DFT results

HSE06 on r2SCAN geometries gives an In atom (bonded to 6 O; 3.32 Å from the defect) at interstitial H (charge -1; as H on metal; nearest metals Zn at 1.6 Å, Zn at 1.8 Å, Zn at 2.9 Å, In at 2.9 Å and In at 3.1 Å) in amorphous In-Zn oxide (In:Zn = 2:1) (remark: such values missed their lab check, which had only other elements; a learned potential made the glass; usually not the lowest form at this charge) an indium-115 quadrupolar coupling C_Q of -197 MHz.
LAK on r2SCAN geometries predicts that an In atom (bonded to 5 O at 2.08 to 2.22 Å) (the lower in coupling of 2 such) in amorphous indium-zinc oxide (5:1 In:Zn) (no defects, quench #5) (remark: such values missed their lab check, which had only other elements; a learned potential made the glass) has an indium-115 quadrupolar coupling C_Q of 240 MHz.